First-principles data

Crystal & Space group & Method & Remark & ΔH$_{mix}$ relative to ZnTa$_2$N$_4$ (Fd$\bar{3}$m) and ZnNb$_2$N$_4$ (Fd$\bar{3}$m) [meV per atom] \\
\hline
ZnTaNbN$_4$ & Imma & r2SCAN & doubtful: the cell and its end members may not have kept one structure & 0.868 \\
ordered ZnTa$_{0.5}$Nb$_{1.5}$N$_4$ & R$\bar{3}$m & MACE-MPA-0 (machine-learned potential) & doubtful: the cell and its end members may not have kept one structure & 0.037 \\